crystal	symmetry	system	method	remark	result
LaRu4B4	P42/n	r2SCAN structure	r²SCAN + spin-orbit coupling + Boltzmann transport with a constant mean free path	the same calculation in r2SCAN missed its lab check	apparent charge-carrier density from the modulus of the mean Hall constant at 295 K 1.33 ×10²² cm⁻³; μH(295 K) per nm of mean free path 2.51 cm²/(V s)
Ru₂Si	Pnma	missing ruthenium atom, Ru 4c site with nearest-neighbor Si at 2.45 Å	r²SCAN	-	relaxation volume in a 192-site supercell -3.5 Å³; d_min(vacancy–Si) 2.42 Å